amorphous In-Ga-Zn-O (In:Ga:Zn = 4:2:3), H atom (neighbours In at 1.82 Å (which has 4 O), In at 2.02 Å (4 O); nearest O at 2.48 and 2.56 Å) at interstitial H (charge -1; as H on metal; nearest metals In at 1.8 Å, In at 2.0 Å, Ga at 2.8 Å, Zn at 3.3 Å and Zn at 3.4 Å); r2SCAN (remark: such values missed their lab check, which had only other elements; a learned potential made the glass; usually not the lowest form at this charge; includes a lasting rearrangement of the glass); C_Q(²H): 0.059 MHz; η (EFG): 0.24